{"formula": "AlCl3 bound to hydroxylated monoclinic HfO2(001), areal density of bridging OH 7.6/nm²", "case": "coverage 0.95 per nm², reacted: split into AlCl2 (on Hf and O) and Cl (on Hf), 1 Al-Cl bond opened", "xc": "r²SCAN+rVV10", "remark": "not checked against measurements; counts from the monomer, though the vapour can be largely dimers; other products may be lower", "reactive adsorption energy from the gas (negative if exothermic) [eV]": -3.35}
{"formula": "atomic O adsorbed on amorphous SiO2 with 2.1 OSiMe3 and 2.1 OH per nm²", "case": "coverage 0.69 per nm², reacted: CH3O (with CH3 from the surface, on Si)", "xc": "RPBE-D3//r²SCAN+rVV10", "remark": "not checked against measurements; one small patch, and a learned potential made the glass; the surface is metastable, as it has a lower form; other products may be lower", "reactive adsorption energy from the gas (negative if exothermic) [eV]": -5.18}
{"formula": "trifluoroacetylacetone (enol) adsorbed on Si0.5Ge0.5(100)-(2×1), with one H on each dimer atom", "case": "coverage 0.82 per nm², reacted: C5H6O2F3 (with H from the surface, on Si)", "xc": "r²SCAN+rVV10", "remark": "not checked against measurements; one random arrangement of the alloy; other products may be lower", "reactive adsorption energy from the gas (negative if exothermic) [eV]": -1.24}
{"formula": "ClF3 on hydroxylated wurtzite ZnO (10-10) with 3.0 on-top OH, 3.0 bridging OH and 3.0 co-adsorbed H2O molecules per nm²", "case": "coverage 0.75 per nm², reacted: split into OFCl (with O from the surface, unbound) and 2 × F (on Zn), 2 Cl-F bonds opened", "xc": "rev-vdW-DF2//r²SCAN+rVV10", "remark": "not checked against measurements; other products may be lower", "reactive adsorption energy from the gas (negative if exothermic) [eV]": -2.32}
{"formula": "XeF2(ads) on clean Cu(111)", "case": "coverage 1.14 per nm², reacted: split into Xe (unbound) and 2 × F (on Cu), 2 Xe-F bonds opened", "xc": "rev-vdW-DF2", "remark": "the same calculation in r2SCAN+rVV10 missed its lab check", "reactive adsorption energy from the gas (negative if exothermic) [eV]": -4.40}
{"formula": "acetic acid adsorbed on bare CoSi2(111), ending in a Si-Co-Si trilayer", "case": "coverage 0.91 per nm², reacted: split into C2H3O (on Co and Si) and OH (on Si), 1 C-O bond opened", "xc": "r²SCAN+rVV10", "remark": "not checked against measurements; other products may be lower", "reactive adsorption energy from the gas (negative if exothermic) [eV]": -1.93}
{"formula": "AlMeCl2 adsorbed on Si(100)-(2×1), with one Cl on each dimer atom", "case": "coverage 0.85 per nm², reacted: split into AlCl3 (with Cl from the surface, unbound) and CH3 (on Si), 1 Al-C bond opened", "xc": "HSE06-D3//r²SCAN+rVV10", "remark": "not checked against measurements; counts from the monomer, though the vapour can be largely dimers; other products may be lower", "reactive adsorption energy from the gas (negative if exothermic) [eV]": -1.09}
{"formula": "GaMe3 adsorbed on Ge(100)-(2×1), with one Cl on each dimer atom", "case": "coverage 0.78 per nm², reacted: split into GaC2H6Cl (with Cl from the surface, unbound) and CH3 (on Ge), 1 Ga-C bond opened", "xc": "HSE06-D3//r²SCAN+rVV10", "remark": "not checked against measurements; other products may be lower", "reactive adsorption energy from the gas (negative if exothermic) [eV]": -1.54}